Simulation summary

| compound | symmetry | case | theory | remark | phonon frequency at 50% cumulative lattice thermal conductivity [THz] | MFP at the 50% point of the phonon thermal conductivity accumulation function [nm] |
|---|---|---|---|---|---|---|
| rock-salt magnesium oxide | - | lithium incorporated on the magnesium sublattice, -1 charge state, 1 × 10²⁰ defects per cm³, at 300 K within the relaxation time approximation, excluding scattering by free carriers | r²SCAN + T-matrix and Boltzmann transport | this method missed its lab check on dopants that give free carriers; the defect's scattering is probably a little low | 6.2 | 39 |
| rhombohedral indium gallium zinc oxide (ZnInGaO4) | R3m | phosphorus incorporated on the indium sublattice, single-mode RTA at T = 300 K, ordered approximant, net defect charge +2 e, 1×10²⁶ defects/m³, e-ph scattering omitted | r²SCAN + T-matrix and Boltzmann transport | this method missed its lab check on dopants that give free carriers; the defect's scattering is probably a little low; the real, disordered material conducts heat much less well | 1.4 | 250 |
| 4H-SiC | P63mc | Pb on C's site, 4H polytype, hexagonal (h) C site, neutral, 1e20 defects/cm³, 300 K, relaxation-time approximation | PBEsol (partly with r²SCAN force constants) + T-matrix and Boltzmann transport | the same calculation in r2SCAN missed its lab check; from a small supercell, whose images affect the defect strongly | 5.6 | 110 |
| β-gallium oxide | C2/m | scandium incorporated on the gallium sublattice, octahedral Ga site, neutral charge state, defect concentration 1 × 10²⁰ cm⁻³, T = 300 K, RTA | HSE06 (partly with r²SCAN force constants) + T-matrix and Boltzmann transport | the same calculation in r2SCAN missed its lab check | 2.2 | 75 |